Simulation summary

Formula  Space group  Case  Theory  Remark  CBM effective mass [m0]  experiment
orthorhombic antimony triselenide (Sb$_{2}$Se$_{3}$)  Pnma  [010] axis strained uniaxially by +0.75%  PBE+D3(BJ)  doubtful  0.18  unstrained Sb2Se3 (Pnma): electron mass 2.2 m_e
cubic TiRbCsCl$_{6}$  F$\bar{4}$3m  -  r2SCAN  -  3.37  -
tetragonal hafnium germanate (HfGeO$_{4}$)  I$\bar{4}$m2  -  PBEsol  -  0.50  -
monoclinic HfGeSi$_{2}$O$_{8}$  Pm  +3% biaxial strain parallel to (010), zero out-of-plane strain  PBEsol  -  0.47  -
tetragonal Al$_{2}$LuLaO$_{6}$  I$\bar{4}$2m  under 3 GPa  PBE+D3(BJ)  -  0.72  -
orthorhombic B$_{3}$SbAs$_{2}$  Imm2  -  PBEsol  -  0.29  -
triclinic LiNa$_{7}$B$_{4}$O$_{10}$  P1  -  PBE  -  0.54  -
trigonal Zn$_{5}$MgO$_{6}$  P3m1  +2% biaxial strain parallel to (0001), zero out-of-plane strain  PBEsol  -  0.17  -
half-Heusler titanium cobalt antimonide  F$\bar{4}$3m  under 6 GPa  r2SCAN+rVV10  -  1.92  -
alpha-Si3N4  P31c  -0.5% biaxial strain in the (0001) plane  PBEsol  -  0.70  Si3N4 (amorphous): electron mass 0.5 m_e (film, approximate value)
hexagonal BeKSb  P6$_{3}$/mmc  -  PBEsol  -  0.46  -
LaYAl2O6  R32  -1% biaxial strain in the (0001) plane  LDA  -  1.22  -
monoclinic Sn$_{2}$Zn$_{2}$P$_{3}$As  C2  (010) in-plane biaxial strain of +1%  PBEsol+U  -  0.06  -
rhombohedral AlInO$_{3}$  R32  -2.25% biaxial strain parallel to (11$\bar{2}$0), zero out-of-plane strain  PBE+D3(BJ)  -  0.27  -
monoclinic Al$_{2}$In$_{3}$YN$_{6}$  Cm  -  rev-vdW-DF2  -  0.16  -
Ge3TiO8  Cmmm  -  AM05+U  doubtful: it relaxed to a cell whose proportions differ from the given one's by over 8%  0.19  -
La2Zr2O7  Fd-3m  -1.6% uniaxial strain along [001]  PBEsol  -  0.96  -
orthorhombic Sc$_{2}$ZnS$_{2}$Se$_{2}$  Cmm2  -  LDA  -  0.39  -
trigonal copper iodide (CuI)  P3m1  -  PBE+D3(BJ)  -  0.21  CuI (F-43m): electron mass 0.33 m_e
hexagonal sodium antimonide  P6$_{3}$/mmc  -  LDA  -  0.07  -
WGeSiS6  P2  -  PBE  -  0.65  -
trigonal BIn$_{2}$N$_{3}$  P3m1  -  LDA  -  0.09  -
monoclinic ZnCdMg$_{2}$O$_{4}$  Pm  -  AM05  -  0.24  -
YTaO4  P-4m2  -  r2SCAN  doubtful  0.74  -